compound  symmetry  case  method  remark  result
TiSn4S2Se8  P3m1  substitutional As impurity at the S site (site 2 of 2), 1 in 6  N12  doubtful: it includes the strain energy of another functional's geometry  energy of substitution 1.52 eV
ordered Ge0.75Si0.25  P21/m  neutral Ge vacancy (site 3 of 3), 32-atom cell  mBJ  -  computed widest band gap in the vicinity of the Fermi level 0.207 eV; computed E_gap (HOMO-LUMO) 0.000 eV
intermetallic Ag7AuCuSn2  Cm  -  r2SCAN+SOC  doubtful: it includes the strain energy of another functional's geometry  E_mix (ref. Au8CuSn2 and Ag8CuSn2, both C2/m) -8.150 meV per atom
SnPtO4  I41md  (110) surface, 11.6 Å film  SCAN+rVV10  -  ionisation energy 7.07 eV